Computed values

According to transition-state theory on r2SCAN+rVV10, the reaction HfCp(NMe2)3 → Hf(C5H5)(NMe2)2* + NMe2* (HfCp(NMe2)3 = (cyclopentadienyl)tris(dimethylamido)hafnium) at a full inhibitor layer of methanethiol (bound by MeSH → CH3S* + ½ H2; 6.3 per nm²) on bare Ru(0001) (1.57 nm² cell, gas at 10 Pa) (remark: not checked against measurements; from a constrained structure, not a true saddle; the final products' energy is unknown; with estimated vibrations) has a log10(net TOF / s⁻¹) at 150 °C, without competing reactions of -44.1, a log10(net TOF / s⁻¹) at 250 °C, without competing reactions of -37.0 and a log10(net TOF / s⁻¹) at 350 °C, without competing reactions of -32.2.

According to transition-state theory on r2SCAN+rVV10, the reaction Si-H* + MoOCl4 → Si-(MoOCl4·H)* on α-cristobalite SiO2(101) with 4.9 Si-H per nm² (1.63 nm² cell, gas at 10 Pa) (remark: this method missed its lab check on sticking probabilities; the product can fall back, so it assumes a further step that takes 1 s; with estimated vibrations) has a log10(net TOF / s⁻¹) at 150 °C, without competing reactions of -10.8, a log10(net TOF / s⁻¹) at 250 °C, without competing reactions of -9.2, a log10(net TOF / s⁻¹) at 350 °C, without competing reactions of -9.7 and a log10(net TOF / s⁻¹) at 450 °C, without competing reactions of -10.3.

At the transition-state theory on r2SCAN+rVV10 level, the reaction MoO2Cl* + H2 → MoHO2* + HCl on amorphous WO3 with 4.1 OH per nm² (a model of tungsten's native oxide), carrying the product of O-H* + MoO2Cl2 → O-MoO2Cl* + HCl (1.46 nm² cell, gas at 10 Pa) (remark: not checked against measurements; a lower path may exist; one patch of a glass that a learned potential made; the precursor's own reaction is doubtful) shows a log10(net TOF / s⁻¹) at 150 °C, without competing reactions of -13.4, a log10(net TOF / s⁻¹) at 250 °C, without competing reactions of -10.3, a log10(net TOF / s⁻¹) at 350 °C, without competing reactions of -8.3 and a log10(net TOF / s⁻¹) at 450 °C, without competing reactions of -6.8.

According to transition-state theory on r2SCAN+rVV10, the reaction HfCl4 → HfCl3* + Cl* at a full inhibitor layer of butylphosphonic acid (bound by BuPO3H2 + OH* → PC4H10O3* + H2O; 3.3 per nm²), less one molecule per cell, on amorphous HfO2 surface bearing 6.7 OH groups per nm² (1.19 nm² cell, gas at 10 Pa) (remark: not checked against measurements; an unconfirmed saddle; one patch of a glass that a learned potential made; the product can fall back, so it assumes a further step that takes 1 s; with estimated vibrations) has a log10(net TOF / s⁻¹) at 150 °C, without competing reactions of -0.4, a log10(net TOF / s⁻¹) at 250 °C, without competing reactions of -0.1 and a log10(net TOF / s⁻¹) at 350 °C, without competing reactions of -0.1.